Simulation summary

- Ni on Mo's site in free-standing monolayer 2H-MoTe2: hybrid DFT (HSE06) (remark: such sites, shapes and spins missed their lab check) nearest-neighbor Ni–Te distance in charge state -1 2.57 Å, q_Bader(Ni), charge state -1 0.00 e, nearest-neighbor Ni–Te distance in charge state -2 2.56 Å, q_Bader(Ni), charge state -2 0.02 e